Calculated properties

When SiBr4 (C2/c) is calculated with LDA, the median energy of optical excitations is 8.505 eV.

When Mg2Ag3F7 (I4/mmm) (under an applied pressure of 16 GPa) is calculated with PBEsol, the median energy of optical excitations is 10.30 eV.

We ran r2SCAN on orthorhombic ZnSiN2 (Pna21) and found that its median energy of optical excitations is 9.505 eV.

We ran LAK on Ga2SeSTe (Cc) (sheared by +4.5% between the [010] and [001] axes) and found that its median energy of optical excitations is 5.500 eV, its energy relative to the unstrained structure is 3.846 meV/atom and its shear stress σs is 1.010 GPa.

We ran mTASK on Pb4SSe2Te (F222) and found that its median energy of optical excitations is 3.572 eV.

When CdZn3Hg2Mg2S8 (Pm) is calculated with optPBE-vdW, the median energy of optical excitations is 5.632 eV.

We ran r²SCAN+D3(BJ) on In4S2Se3Te (Pm) (under an applied pressure of 1.5 GPa) and found that its median energy of optical excitations is 4.429 eV.

When Cu2SO3 (P21/c) (+0.8% biaxial strain in the (010) plane) is calculated with PBEsol, the median energy of optical excitations is 5.396 eV, the energy relative to the unstrained structure is 0.371 meV/atom and the average in-plane stress (σxx + σyy)/2 (tensile > 0) is 0.906 GPa.

We ran PBEsol on Pb3MgS2SeTe (I4mm) (+0.8% [110] uniaxial strain) and found that its median energy of optical excitations is 2.694 eV, its energy relative to the unstrained structure is 0.301 meV/atom and its uniaxial stress (+ tensile, − compressive) is 0.454 GPa.

When Kr (P63/mmc) is calculated with rev-vdW-DF2, the median energy of optical excitations is 12.39 eV.

When MgZnBiSbN4 (Pc) is calculated with mTASK, the median energy of optical excitations is 5.847 eV.

We ran LAK on AgAlS2 (R3m) and found that its median energy of optical excitations is 6.653 eV.

When Nb2O5 (Pnma) is calculated with r2SCAN, the median energy of optical excitations is 7.255 eV.

When AgMg2O6I (R3) is calculated with r2SCAN, the median energy of optical excitations is 10.00 eV.

We ran r2SCAN on Cs2MgCdAg2S4 (C222) and found that its median energy of optical excitations is 6.243 eV.

We ran PBEsol on In2Ba2O5 (C2/m) and found that its median energy of optical excitations is 7.268 eV.

When CdCu2SiTe4 (C2) is calculated with PBEsol, the median energy of optical excitations is 2.891 eV and the energy relative to the I-42m ordering is 17.18 meV/atom.

We ran HLE17 on B4BiAsSb2 (Amm2) ((001) biaxial strain, ε = +1.6%) and found that its median energy of optical excitations is 4.511 eV.

When Xe (Im-3m) (under an applied pressure of 0.5 GPa) is calculated with r²SCAN+D3(BJ), the median energy of optical excitations is 10.60 eV.

When Na2O (I41/amd) is calculated with r2SCAN, the median energy of optical excitations is 3.772 eV.

When TiBa2GeO6 (P4/mmm) is calculated with PBEsol, the median energy of optical excitations is 7.484 eV.

When PbGe2SSe2 (Imm2) is calculated with LAK, the median energy of optical excitations is 3.485 eV.

We ran r2SCAN on ordered Ir2Te1.25S1.75 (P1) ((001) biaxial strain, ε = -1.2%) and found that its median energy of optical excitations is 2.495 eV, its energy relative to the unstrained structure is 5.689 meV/atom and its average in-plane stress (σxx + σyy)/2 (tensile > 0) is -4.035 GPa.

When Mg3SSe2 (Immm) is calculated with TPSS, the median energy of optical excitations is 6.029 eV.

We ran r2SCAN on spinel Si3N4 and found that its median energy of optical excitations is 11.09 eV.

We ran r2SCAN on In2Ba3O6 (I4/mmm) and found that its median energy of optical excitations is 8.043 eV.

When cyclohexasulfur (S) is calculated with r²SCAN+rVV10, the median energy of optical excitations is 5.910 eV.

We ran PBEsol on CdSe (I-43m) and found that its median energy of optical excitations is 4.350 eV.

When Ga3SbSe2Te4 (Pm) is calculated with Hartree-Fock, the median energy of optical excitations is 8.799 eV.

We ran BEEF-vdW on SnCaO3 (R-3) (sheared by +0.75% between the [1-100] and [11-20] axes) and found that its median energy of optical excitations is 8.771 eV.

We ran TASK on MgSrO4 (C2) ((100) biaxial strain, ε = +1.5%) and found that its median energy of optical excitations is 11.72 eV.

When TiCs2F2Cl4 (C2/m) is calculated with r2SCAN, the median energy of optical excitations is 9.516 eV.